First-principles data

r2SCAN + SOC predicts that mobile electrons in AlLaO₃ in I4/mcm has a Seebeck coefficient at 300 K (doping 1e+18 per cm³) of -421 μV/K, a Seebeck coefficient at 300 K (doping 1e+19 per cm³) of -230 μV/K, a Seebeck coefficient at 300 K (doping 1e+20 per cm³) of -78 μV/K and a Seebeck coefficient at 300 K (doping 1e+21 per cm³) of -22 μV/K.
r2SCAN + SOC gives p-type conduction in H₂O₄PTl in P2₁/c a highest power factor over relaxation time (300 K) of 9.0 ×10¹⁰ W/(m K² s), a highest power factor over relaxation time (600 K) of 22 ×10¹⁰ W/(m K² s) and a highest power factor over relaxation time (900 K) of 27 ×10¹⁰ W/(m K² s).